When ScTi<sub>3</sub>Pd<sub>12</sub> [P4/mmm] is calculated with r²SCAN, the Fermi-level DOS projected onto Sc 3d orbitals (per eV per Sc atom) is 0.092, the Fermi-level DOS projected onto Ti 3d orbitals (per eV per Ti atom) is 0.22 and the Fermi-level DOS projected onto Pd 4d orbitals (per eV per Pd atom) is 0.022.